DFT results

With PBEsol, we obtain for Mg5HgSTe2Se3 (Cm) a volume of 28.1 Å³ per atom.
Calculations on the (110) surface of Heusler Co2MnSi (Fm-3m) (7.9 Å film) with PBE yield a work function of 4.75 eV.
Calculations on tungsten molybdenum silicide (WMoSi4) (Fddd) with PBEsol yield a lattice constant a of 6.395 Å, a lattice constant b of 6.400 Å and a lattice constant c of 15.64 Å.
With PBEsol, we obtain for a γ-P3N5(100) slab (6.5 Å film) a surface energy of 3.66 J/m².
Calculations on the (11-20) surface of Sn2SeTe (R-3m) (8.7 Å film) with HSEsol yield a calculated band gap of 0.90 eV.
With LDA, we obtain for a neutral Mo self-interstitial (Mo_i) in 2H-MoS2 (24-atom cell, S-rich) (remark: doubtful: it includes the strain energy of another functional's geometry) a formation energy of 5.07 eV.
With PBE, we obtain for a HfGeTe4(110) slab (Cmc21) (3.8 Å film) an electron affinity of 3.77 eV.
With PBE+D3(BJ), we obtain for a sheet of HfZr3Se8 (P-3m1) (2 layers) a mean distance to the nearest neighbour of 2.678 Å, a height between the outermost atoms of 9.257 Å and a mean spacing of the layers of 6.066 Å.
With PBE, we obtain for a Si(111) slab (12.6 Å film, hydrogen-capped) a calculated smallest direct gap of 1.655 eV. When bulk Si (Fd-3m) is measured, the smallest direct gap is 3.37 eV (298 K).
Calculations on Ba2CeSnO6 (P4/mmm) with r2SCAN yield a calculated band gap of 2.40 eV.
Calculations on the (11-20) face of Ni-Fe compound NiFe (P-6m2) (3.7 Å film) with PBE yield a density of states within about 0.2 eV of the Fermi level of 1.323 states/eV per atom, a spin polarisation near the Fermi level of -72.97 % and a largest spin moment on one atom of 3.135 μB.
With r2SCAN, we obtain for a neutral vacancy on the Te sublattice (VTe) (site 2 of 5) in cadmium zinc telluride (Cd4ZnTe5) (Cm) (30-atom cell) a mean outward shift of the defect site's first shell of neighbours of -0.419 Å and a largest shift of a host atom of 0.823 Å.